| Crystal | Symmetry | System | Method | Remark | Mode I Griffith fracture toughness [MPa m^0.5] |
|---|---|---|---|---|---|
| CaO | Fm-3m, cubic | decohesion between adjacent (211) planes | r2SCAN | this method missed its lab check; leaves out plastic flow and lattice trapping | 0.85 |